{"formula": "the gas-phase ligand exchange HfH3(CH3O) + AlH3 → HfH4 + AlH2(CH3O)", "xc": "transition-state theory with Eckart tunneling on PBE0-D3(BJ)//ωB97X-D3(BJ)", "remark": "not checked against measurements; in ωB97M-V at 300 °C it's limited by the products' separation, so only an upper bound; overstated, as the saddle lies below the reactants; the pair may be trapped as a complex", "log10(k_∞/cm³ molecule⁻¹ s⁻¹) at 100 °C": -21.8, "log10(k_∞/cm³ molecule⁻¹ s⁻¹) at 200 °C": -19.1, "log10(k_∞/cm³ molecule⁻¹ s⁻¹) at 300 °C": -17.3, "log10(k_∞/cm³ molecule⁻¹ s⁻¹) at 400 °C": -16.1}
{"formula": "reaction of MoO2BrI with HI to form MoO2I2 and HBr in the gas phase", "xc": "transition-state theory with Eckart tunneling on PBE0-D3(BJ)//ωB97X-D3(BJ)", "remark": "the same calculation in ωB97M-V missed its lab check on rates", "log10(k_∞/cm³ molecule⁻¹ s⁻¹) at 100 °C": -20.0, "log10(k_∞/cm³ molecule⁻¹ s⁻¹) at 200 °C": -18.6, "log10(k_∞/cm³ molecule⁻¹ s⁻¹) at 300 °C": -17.7, "log10(k_∞/cm³ molecule⁻¹ s⁻¹) at 400 °C": -17.1}
{"formula": "gas-phase reaction Ru(EtCp)(dmpd) + Si(NH2)4 → Ru(EtCp)(NH2) + Si(NH2)3(CH(C(CH2)(CH3))2)", "case": "second reactant: a molecular model of an amino group; surface modeled: silicon nitride; dmpd: 2,4-dimethylpentadienyl", "xc": "transition-state theory with Eckart tunneling on ωB97M-V//ωB97X-D3(BJ)", "remark": "not checked against measurements; another of the model's groups binds in the highest saddle, which may lie too low", "log10(k_∞/cm³ molecule⁻¹ s⁻¹) at 100 °C": -47.2, "log10(k_∞/cm³ molecule⁻¹ s⁻¹) at 200 °C": -39.6, "log10(k_∞/cm³ molecule⁻¹ s⁻¹) at 300 °C": -35.5, "log10(k_∞/cm³ molecule⁻¹ s⁻¹) at 400 °C": -32.7}
{"formula": "the gas-phase protolysis Ru(CH3)Cp(CO)2 + HBr → RuCpBr(CO)2 + CH4", "xc": "transition-state theory with Eckart tunneling on r2SCAN-D4//ωB97X-D3(BJ)", "remark": "the same calculation in ωB97M-V missed its lab check on rates", "log10(k_∞/cm³ molecule⁻¹ s⁻¹) at 100 °C": -22.1, "log10(k_∞/cm³ molecule⁻¹ s⁻¹) at 200 °C": -20.3, "log10(k_∞/cm³ molecule⁻¹ s⁻¹) at 300 °C": -19.1, "log10(k_∞/cm³ molecule⁻¹ s⁻¹) at 400 °C": -18.2}
{"formula": "the gas-phase abstraction Ir(EtCp)(CO)2 + CH3 → Ir(cyclo[C(CH2CH2)CHCHCHCH])(CO)2 + CH4", "xc": "transition-state theory with Eckart tunneling on ωB97M-V//ωB97X-D3(BJ)", "remark": "not checked against measurements", "log10(k_∞/cm³ molecule⁻¹ s⁻¹) at 100 °C": -20.3, "log10(k_∞/cm³ molecule⁻¹ s⁻¹) at 200 °C": -19.1, "log10(k_∞/cm³ molecule⁻¹ s⁻¹) at 300 °C": -18.2, "log10(k_∞/cm³ molecule⁻¹ s⁻¹) at 400 °C": -17.5}
{"formula": "reaction of GeCl4 with (CH3)3CNH2 to form GeCl3NHC(CH3)3 and HCl in the gas phase", "xc": "transition-state theory with Eckart tunneling on PW6B95-D3(BJ)//ωB97X-D3(BJ)", "remark": "the same calculation in ωB97M-V missed its lab check on rates", "log10(k_∞/cm³ molecule⁻¹ s⁻¹) at 100 °C": -21.8, "log10(k_∞/cm³ molecule⁻¹ s⁻¹) at 200 °C": -20.4, "log10(k_∞/cm³ molecule⁻¹ s⁻¹) at 300 °C": -19.5, "log10(k_∞/cm³ molecule⁻¹ s⁻¹) at 400 °C": -18.9}
{"formula": "gas-phase ligand-exchange reaction RhHCl2 + SiH4 → RhH2Cl + SiH3Cl", "xc": "transition-state theory with Eckart tunneling on PBE0-D3(BJ)//ωB97X-D3(BJ)", "remark": "not checked against measurements; the pair may lose H2 instead; needs a change of spin, so may be far slower; a path in another spin may be far faster", "log10(k_∞/cm³ molecule⁻¹ s⁻¹) at 100 °C on the triplet surface": -21.3, "log10(k_∞/cm³ molecule⁻¹ s⁻¹) at 200 °C on the triplet surface": -19.6, "log10(k_∞/cm³ molecule⁻¹ s⁻¹) at 300 °C on the triplet surface": -18.5, "log10(k_∞/cm³ molecule⁻¹ s⁻¹) at 400 °C on the triplet surface": -17.7}
{"formula": "the gas-phase ligand exchange SiH(N(CH3)2)3 + SiH2Cl2 → SiCl(N(CH3)2)3 + SiH3Cl", "xc": "transition-state theory with Eckart tunneling on r2SCAN-D4//ωB97X-D3(BJ)", "remark": "not checked against measurements; part of the path wasn't followed, so the barrier may be higher", "log10(k_∞/cm³ molecule⁻¹ s⁻¹) at 100 °C": -32.3, "log10(k_∞/cm³ molecule⁻¹ s⁻¹) at 200 °C": -28.8, "log10(k_∞/cm³ molecule⁻¹ s⁻¹) at 300 °C": -26.4, "log10(k_∞/cm³ molecule⁻¹ s⁻¹) at 400 °C": -24.7}
{"formula": "gas-phase ligand-exchange reaction Sn(CH3)2Cl2 + Al(CH3)3 → Sn(CH3)3Cl + Al(CH3)2Cl", "xc": "transition-state theory with Eckart tunneling on r2SCAN-D4//ωB97X-D3(BJ)", "remark": "not checked against measurements; overstated, as the saddle lies below the reactants", "log10(k_∞/cm³ molecule⁻¹ s⁻¹) at 100 °C": -16.4, "log10(k_∞/cm³ molecule⁻¹ s⁻¹) at 200 °C": -16.1, "log10(k_∞/cm³ molecule⁻¹ s⁻¹) at 300 °C": -15.9, "log10(k_∞/cm³ molecule⁻¹ s⁻¹) at 400 °C": -15.8}
{"formula": "the gas-phase ligand exchange Rh(hfac)(CO)2 + BH3 → RhH(CO)2 + BH2OC(CF3)(CHC(CF3)(O))", "case": "hfac: hexafluoroacetylacetonate", "xc": "transition-state theory with Eckart tunneling on PBE0-D3(BJ)//ωB97X-D3(BJ)", "remark": "not checked against measurements; one step's saddle wasn't found in DFT; overstated, as the saddle lies below the reactants", "log10(k_∞/cm³ molecule⁻¹ s⁻¹) at 100 °C": -9.3, "log10(k_∞/cm³ molecule⁻¹ s⁻¹) at 200 °C": -9.8, "log10(k_∞/cm³ molecule⁻¹ s⁻¹) at 300 °C": -10.3, "log10(k_∞/cm³ molecule⁻¹ s⁻¹) at 400 °C": -10.8}
{"formula": "the gas-phase protolysis WO(CH3O)Cl3 + CH3OH → WO(CH3O)2Cl2 + HCl", "xc": "transition-state theory with Eckart tunneling on CCSD(T)//ωB97X-D3(BJ)", "remark": "the same calculation in ωB97M-V missed its lab check on rates; overstated, as the saddle lies below the reactants; its basis overbinds saddles with such heavy atoms, so the barrier is probably too low", "log10(k_∞/cm³ molecule⁻¹ s⁻¹) at 100 °C": -13.4, "log10(k_∞/cm³ molecule⁻¹ s⁻¹) at 200 °C": -13.6, "log10(k_∞/cm³ molecule⁻¹ s⁻¹) at 300 °C": -13.8, "log10(k_∞/cm³ molecule⁻¹ s⁻¹) at 400 °C": -13.8}
{"formula": "the gas-phase ligand exchange Rh(acac)(cod) + SiCl4 → Rh(cod)Cl + SiCl3OC(CH3)(CHC(CH3)(O))", "case": "acac: acetylacetonate, cod: 1,5-cyclooctadiene", "xc": "transition-state theory with Eckart tunneling on PBE0-D3(BJ)//ωB97X-D3(BJ)", "remark": "not checked against measurements", "log10(k_∞/cm³ molecule⁻¹ s⁻¹) at 100 °C": -22.5, "log10(k_∞/cm³ molecule⁻¹ s⁻¹) at 200 °C": -21.1, "log10(k_∞/cm³ molecule⁻¹ s⁻¹) at 300 °C": -20.2, "log10(k_∞/cm³ molecule⁻¹ s⁻¹) at 400 °C": -19.5}